Calculated properties

We ran r²SCAN on CaLaMgTaO6 (Pc, #7) and found that its minimum Ta–O interatomic distance is 1.98 Å, its minimum Mg–O interatomic distance is 2.07 Å, its minimum Ca–O interatomic distance is 2.36 Å and its minimum La–O interatomic distance is 2.38 Å. We ran r2SCAN+rVV10 on Rb2Li2PaS4 (C2/m, #12) and found that its minimum Li–S interatomic distance is 2.42 Å, its minimum Pa–S interatomic distance is 2.73 Å and its minimum Rb–S interatomic distance is 3.38 Å. We ran r2SCAN+rVV10 on Li2NpSnBr8 (P-1, #2) and found that its minimum Li–Br interatomic distance is 2.49 Å, its minimum Np–Br interatomic distance is 2.73 Å and its minimum Sn–Br interatomic distance is 2.91 Å. When LaNiAl (P21/c, #14) is calculated with r²SCAN, the minimum Ni–Al interatomic distance is 2.40 Å and the minimum La–Ni interatomic distance is 2.70 Å. We ran r²SCAN on Ni4Rh (I4/mmm) and found that its shortest Ni–Ni distance is 2.45 Å and its shortest Rh–Rh distance is 2.55 Å. When Y3Nb2Al9 (Immm, #71) is calculated with r²SCAN, the shortest Al–Al distance is 2.58 Å, the minimum Nb–Al interatomic distance is 2.73 Å and the minimum Y–Al interatomic distance is 3.13 Å. We ran r²SCAN on CdPtRh2O6 (Cmmm, #65) and found that its minimum Pt–O interatomic distance is 1.96 Å, its minimum Rh–O interatomic distance is 1.99 Å and its minimum Cd–O interatomic distance is 2.31 Å. When KCeP4O12 (P21, #4) is calculated with r2SCAN+U, the minimum P–O interatomic distance is 1.49 Å, the minimum Ce–O interatomic distance is 2.40 Å and the minimum K–O interatomic distance is 2.80 Å. We ran r²SCAN on ScTiTa2C4 (P2/m, #10) and found that its minimum Ta–C interatomic distance is 2.19 Å, its minimum Ti–C interatomic distance is 2.23 Å and its minimum Sc–C interatomic distance is 2.27 Å. We ran r²SCAN on Hf5VSi4 (P4/m, #83) and found that its shortest Si–Si distance is 2.43 Å, its minimum V–Si interatomic distance is 2.67 Å and its minimum Hf–Si interatomic distance is 2.68 Å. When Ba2BiAt (R-3m, #166) is calculated with r2SCAN+rVV10, the minimum Ba–Bi interatomic distance is 3.47 Å and the minimum Ba–At interatomic distance is 3.79 Å. When Hf2IrPt (Cmcm, #63) is calculated with r²SCAN, the minimum Hf–Ir interatomic distance is 2.65 Å and the minimum Hf–Pt interatomic distance is 2.78 Å. When Ca2LaNi2Pt7 (R-3m, #166) is calculated with r²SCAN, the minimum Ni–Pt interatomic distance is 2.54 Å, the shortest Pt–Pt distance is 2.68 Å, the minimum La–Ni interatomic distance is 3.11 Å and the minimum Ca–Pt interatomic distance is 3.13 Å. We ran r2SCAN+rVV10 on SnGeCl4 (C2/m, #12) and found that its minimum Ge–Cl interatomic distance is 2.68 Å and its minimum Sn–Cl interatomic distance is 2.85 Å. When MgSe2 (P63/mmc, #194) is calculated with r2SCAN+rVV10, the shortest Se–Se distance is 2.38 Å and the minimum Mg–Se interatomic distance is 2.71 Å. We ran r²SCAN on Sr3Pt4In2 (C2/m, #12) and found that its minimum Pt–In interatomic distance is 2.68 Å, its shortest Pt–Pt distance is 2.74 Å and its minimum Sr–Pt interatomic distance is 3.12 Å.